Computed values

Calculations on a 2-atom antimony nucleus on the clean MgO(100) surface (most stable configuration found, no reaction with the surface) with r²SCAN+rVV10 (remark: this method missed its lab check; the flat form isn't level) yield an island binding energy per atom with respect to well-separated adatoms (> 0 if bound) of 1.10 eV, an E_(N−1) + E$_{1}$ − E$_{N}$ (adsorbed clusters and isolated adatom) of 2.19 eV and an average energy per atom needed to remove all atoms of the cluster from the surface to vacuum as free atoms of 1.77 eV.

With rev-vdW-DF2, we obtain for the band of the symmetric C-H stretch of CH3 bonded to C (2 modes per cell) at the reacting site after the step O-H* + Hf(MeCp)2Me(OMe) → O-Hf(MeCp)2Me* + MeOH on OH-terminated α-cristobalite SiO$_{2}$(101) with 4.9 single Si-OH groups per nm² (1.6 nm² supercell) (remark: not checked against measurements; the product may have lower forms) an IR intensity per cell with the field normal to the surface of 0.1 km/mol.

With ωB97M-V/C-PCM//B3LYP-D4, we obtain for the aqueous cleavage of the Ge-Si bond of Ge(SiH3)(OH)F-SiH3 (a cluster model of SiGe) by F⁻ (3 further explicit waters, etchant at 1 mol/L, associative path) (remark: this method missed its lab check) a Gibbs free energy of the reactant complex relative to the separated reactants at 25 °C of 24.3 kJ/mol, a ΔG for forming the first intermediate, an adduct, from the separate reactants at 25 °C of 9.5 kJ/mol, a free energy of the second transition state with respect to the isolated reactants, Ge–O bond making and Ge–Si bond breaking, 25 °C of 121.0 kJ/mol, a ΔG(IM2) relative to isolated reactants (bond cleaved, new group on central atom, T = 25 °C) of 109.5 kJ/mol, a ΔG(separated reactants → H-transfer TS3) at 25 °C of 110.1 kJ/mol and a Gibbs energy ΔG of the post-reactive complex relative to the reactants at infinite separation (25 °C) of -28.4 kJ/mol.

With PBEsol, we obtain for (K, Ta) co-doped Ruddlesden-Popper Sr$_{4}$Ti$_{3}$O$_{10}$ (1 K on Sr sites and 1 Ta on Ti sites per 2 formula units) (lowest-energy arrangement found, stress-free relaxation, SG C2, a ≤ b per the ideal Ruddlesden-Popper cell, single domain at 0 K with strain fixed) (remark: the same calculation in r2SCAN+rVV10 missed its lab check; the cell is polar, so this may be a frozen ferroelectric's response) an orientationally averaged static dielectric constant of 96.5, an ε$_{s}$ along a of 131, a static dielectric constant along b of 134 and a static dielectric constant along c of 24.5.

Calculations on Bi on Ge's site next to P on Ge's site in diamond-cubic Ge in Fd-3m (at the measured lattice, charge +1, spin 1/2, about Cs symmetry, nucleus: Ge with 3 Ge at 2.43 Å and 1 Bi at 2.70 Å, 4.48 Å from the atom with the most spin) with DD-PBE0 on HSE06 geometries (remark: this charge is never the stable one; rough, as it's sensitive to the k-mesh; the isotropic part lacks core polarization) yield an isotropic ⁷³Ge hyperfine constant of -0.79 MHz and a ⁷³Ge axial hyperfine parameter b (defined by A∥ = a + 2b) of -2.85 MHz.

Calculations on a single Ti adatom at an A step (with a square microfacet) of Os(0001) with transition-state theory on r²SCAN+rVV10 (remark: this method missed its lab check on barriers; the program warned about an electronic state; the prefactor is assumed, and may be tenfold off) yield a single-path rate of adatom descent at the step via atomic exchange at 25 °C of 2.1e-05 s⁻¹, a single-path rate of adatom descent at the step via atomic exchange at 100 °C of 0.061 s⁻¹, a single-path rate of adatom descent at the step via atomic exchange at 250 °C of 550 s⁻¹ and a single-path rate of adatom descent at the step via atomic exchange at 400 °C of 86000 s⁻¹.

Calculations on a C atom (bonded to H and 2 C, and to W of the surface; one of 4 alike) of intact adsorbed MgCp2 on clean (110) surface of tungsten (0.88 nm⁻² coverage) with PBEsol ΔSCF on r²SCAN+rVV10 geometries (remark: not checked against measurements; partly dissociated, with a bond stretched by over 18%) yield a core-level C 1s binding-energy shift (relative to C bonded to H, 2 C and Mg in gaseous MgCp2, after adding the adsorbate-free surface's work function) of -1.23 eV.

Calculations on the gas-phase oxidative addition Pt(CH2CHCH2)2 + SiH4 → PtH(CH2CHCH2)2(SiH3) with CCSD(T)//ωB97X-D3(BJ) (remark: the same calculation in ωB97M-V missed its lab check on transition metals' reaction enthalpies) yield an enthalpy change from reactants to products at 298 K of -15.7 kJ/mol.

With LAK on r²SCAN geometries, we obtain for an In atom (with a share of the trapped electrons; neighbours O at 2.23, 2.29, 2.30 and 2.39 Å; nearest metal In at 3.07 Å; 1.78 Å from the defect) at an O vacancy with one H 2.2 Å away (charge -1; as H on metal; the missing O was bonded to 4 In; the metals nearest to the vacant site are In at 1.8 Å, In at 2.0 Å, In at 2.4 Å, In at 2.6 Å and In at 3.7 Å) in In-Ga-Zn oxide (amorphous, 3:1:1 metal atomic ratio) (remark: such values missed their lab check, which had only other elements; a learned potential made the glass; it may ionize in a larger cell; metals trap two of the electrons, and in HSE06 such forms are almost never as stable as charge +1) a C_Q (e²qQ/h) of ¹¹⁵In of 238 MHz and an EFG tensor asymmetry of 0.31.

With HISS, we obtain for (V_N + H) near the interface of GaN(0001) with overlying Al$_{2}$O$_{3}$ (4.1 Å from the Al$_{2}$O$_{3}$/Ga-face GaN(0001) interface (interface 1), on the GaN side) (remark: one site in one model; a metastable level in HSE06; the passivant doesn't stay bonded at the defect; its depth differs with its charge; the same calculation in HSE06 missed its lab check) an ε(+4/+3) − E$_{VBM}$, GaN of 0.82 eV.

Calculations on the band of the C-H stretch of CH bonded to two C and Ru (5 modes per cell) at the reacting site after the step RuCp2 → Ru(C5H5)* + C5H5* on clean (110) surface of molybdenum (1.1 nm² supercell) with PBEsol (remark: not checked against measurements; the product may have lower forms) yield an IR intensity per cell with the field normal to the surface of 1.4 km/mol.

Calculations on the band of the rock of CH3 bonded to C (mixed with the C-C stretch of CH3 bonded to C; the highest in wavenumber of 3 such; one mode per cell) at the reacting site before the step O-SiH2(NHtBu)* + H2O → O-SiH2(OH)* + tBuNH2 (earlier: SiH2(NHtBu)2 binds at O-H and loses NHtBu as tBuNH2) on InGaZnO$_{4}$ (amorphous, surface OH: 6.9 nm⁻²) (1.2 nm² supercell) with r²SCAN+rVV10 (remark: such values missed their lab check in r2SCAN+rVV10; one small patch, and a learned potential made the glass) yield a harm. freq. of 1219 cm⁻¹.